First-principles data

formula & case & method & B–O distance to the leaving group [Å] & magnitude of the imaginary wavenumber [cm⁻¹] \\
\hline
first transition state in the aqueous cleavage of the B-O bond of [B(OH)3-OSiH3]⁻ (a cluster model of borosilicate glass) by HF & 3 further explicit waters, etchant at 1 mol/L, dissociative path; at this point: B-O breaks & B3LYP-D4/C-PCM & 1.857 & 195 \\
second transition state in the aqueous cleavage of the B-O bond of B(OH)2-OPO(OH)2 (a cluster model of borophosphosilicate glass) by H3PO4 & 3 further explicit waters, etchant at 1 mol/L, associative path; at this point: H transfer & B3LYP-D4/C-PCM & 1.500 & 495 \\